First-principles data

formula  space group  functional  lowest Γ-point phonon frequency excluding acoustic modes (imaginary reported as negative) [cm-1]
trigonal Si$_{3}$Ge$_{2}$Sn  #156  DFT-LDA  59.31